Calculated properties

Q: What does r²SCAN+rVV10 give for AgSbSe [Pnma, no. 62]?
A: The theoretical density is 5.91 g/cm^3, the energy above the convex hull of competing phases is 70 meV atom⁻¹ and the cohesive energy of the solid is 2.98 eV atom⁻¹.